Calculated properties

We ran GGA-PBEsol on beta-quartz SiO2 (remark: doubtful) and found that its hole conductivity effective mass (directional harmonic mean) is 2.971 m0.

We ran GGA-PBE on GdLuO3 in P3m1 and found that its hole conductivity effective mass (directional harmonic mean) is 0.899 m0, its isotropic shear modulus μ (Hill approximation) is 35.61 GPa, its Hill-averaged Young's modulus is 98.56 GPa, its stiffness matrix element C11 is 240.4 GPa, its stiffness matrix element C12 is 144.3 GPa and its stiffness matrix element C13 is 93.17 GPa.

We ran GGA-PBEsol on Ga7As6Sb in I-4m2, #119 (ε_biax = -1.6% in the (001) plane) (remark: doubtful: the gap is so narrow that the bands may be inverted) and found that its hole conductivity effective mass (directional harmonic mean) is 0.048 m0.

We ran LDA on InAlN2 in P3m1 (+3% uniaxial strain along [0001], other dimensions held) and found that its hole conductivity effective mass (directional harmonic mean) is 0.325 m0.

We ran GLLB-SC on ordered GeS0.5Se0.5 in P21/m, #11 (uniaxially strained by -1.6% along [100]) and found that its hole conductivity effective mass (directional harmonic mean) is 0.474 m0.

When In2ScYN4 in Fmmm, #69 (under uniaxial strain of +3% in the [010] direction, other dimensions fixed) is calculated with GGA-PBE, the hole conductivity effective mass (directional harmonic mean) is 0.492 m0, the elastic strain energy is 7.915 meV atom⁻¹ and the uniaxial tensile stress (negative in compression) is 6.240 GPa.

When SrSiS2F2 in Pmn21, #31 is calculated with rev-vdW-DF2 (remark: doubtful), the hole conductivity effective mass (directional harmonic mean) is 4.319 m0.

When HfSnO4 in P21212 is calculated with GGA-PBEsol (remark: doubtful), the hole conductivity effective mass (directional harmonic mean) is 2.342 m0.

When ordered InSe0.5S0.5 in R3m, #160 is calculated with PBE+D3(BJ), the hole conductivity effective mass (directional harmonic mean) is 0.170 m0.

When Mg4ZnCdO6 in Pm (+0.5% biaxial strain in the (001) plane) is calculated with r²SCAN (remark: doubtful), the hole conductivity effective mass (directional harmonic mean) is 1.873 m0.

We ran GGA-PBEsol on ordered Ge1.5Si1.5N4 in Pm, #6 and found that its hole conductivity effective mass (directional harmonic mean) is 1.293 m0.

We ran vdW-DF-cx on Ba2S3 in I41md (+1.5% uniaxial strain along [001]) and found that its hole conductivity effective mass (directional harmonic mean) is 1.279 m0, its elastic strain energy is 1.166 meV atom⁻¹ and its uniaxial tensile stress (negative in compression) is 0.893 GPa.

When a free-standing 2D crystal of ordered Hf0.5Zr0.25Ti0.25S2 is calculated with GGA-PBE, the hole conductivity effective mass (directional harmonic mean) is 0.234 m0.

When ZnSiN2 in P3m1 is calculated with GGA-PBEsol, the hole conductivity effective mass (directional harmonic mean) is 0.622 m0, the isotropic shear modulus μ (Hill approximation) is 94.31 GPa, the Hill-averaged Young's modulus is 241.6 GPa, the stiffness matrix element C11 is 319.3 GPa and the stiffness matrix element C12 is 125.3 GPa.

When Zn3SSe2 in Cmc21, #36 (ε_biax = -4.5% in the (100) plane) is calculated with GLLB-SC, the hole conductivity effective mass (directional harmonic mean) is 0.379 m0.

We ran r²SCAN on TlAlPAs in Pmm2 and found that its hole conductivity effective mass (directional harmonic mean) is 0.101 m0, its isotropic shear modulus μ (Hill approximation) is 34.33 GPa, its Hill-averaged Young's modulus is 87.69 GPa, its Poisson's ratio (Voigt–Reuss–Hill average) is 0.277 and its longitudinal wave speed c_L in a polycrystal is 4.456 km s⁻¹.